Task: estimate the ωB97M-V//ωB97X-D3(BJ) result for gaseous LaCp2H (name: bis(cyclopentadienyl)hydridolanthanum).
Answer: H 1s share of the orbital emptied by vertical ionization 58 %, La 5d share of the orbital emptied by vertical ionization 15 %, C 2p share of the orbital emptied by vertical ionization 14 %, La 6s share of the orbital emptied by vertical ionization 8 % and root-mean-square radius of the orbital emptied by vertical ionization 1.8 Å